With DFT-PBEsol, we obtain for NaLaS₂O₈ in P1̄, triclinic an a-axis length of 6.420 angstrom, a b-axis length of 6.739 angstrom and a c of 7.087 angstrom.
Calculations on the (110) facet of RuOsTe₄ in P2/m, monoclinic (12.8 Å thick film) with HISS+SOC yield a theoretical smallest valence-to-conduction band gap at the same k-point of 1.419 eV.
Calculations on the (112̄0) facet of SrCoGe₂ in R3̄m, rhombohedral (6.0 Å thick film) with vdW-DF-cx (remark: doubtful) yield a spin polarisation near the Fermi level of -25.13 % and a largest on-site spin moment of 0.525 Bohr magnetons.
With hybrid DFT (HSE06), we obtain for the (100) surface of RbLiBr2 in Immm (10.7 Å film) a specific surface energy of 0.21 J m-2.
With MS0, we obtain for YTiAu₆ in Pmm2, orthorhombic a DOS within ~0.4 eV of EF of 0.454 states/eV per atom.
With r²SCAN+rVV10, we obtain for Fe₆ZrGe₄ in R3̄m, rhombohedral (remark: not the ground state) a cell volume per atom of 13.6 Å³ per atom.
With DFT-PBEsol, we obtain for Ba₃SrNi₂H₈ in Amm2, orthorhombic a mixing enthalpy with respect to I4/mmm Sr₂NiH₄ and I4/mmm Ba₂NiH₄ of 5.322 meV atom⁻¹.
With r²SCAN+D3(BJ), we obtain for the neutral Ti self-interstitial (Tiᵢ) in Ti₃SiO₈ in Cm, monoclinic (36-atom cell, μi = μi(pure element)) (remark: doubtful: it includes the strain energy of another functional's geometry) a defect formation energy of -0.63 eV.
With TASK, we obtain for the (110) facet of defect wurtzite HC₂N₃ (11.6 Å thick film) an electron affinity χ of 2.92 eV.
With TM, we obtain for Sn substituting for Ga in Ca2Ga2Al5 in P4/mmm (1 in 8) a DOS within ~0.4 eV of EF of 0.336 states/eV per atom.
Calculations on the (101̄0) facet of RhZn₂Al₆ in P6̄2m, hexagonal (18.4 Å thick film) with mBEEF yield a work function of 4.60 eV.
Calculations on the neutral As self-interstitial (Asᵢ) in Ca₈As₅Se in I4̄, tetragonal (28-atom cell, μi = μi(pure element)) with hybrid DFT (HSE06) (remark: doubtful: it includes the strain energy of another functional's geometry) yield a defect formation energy of 0.78 eV.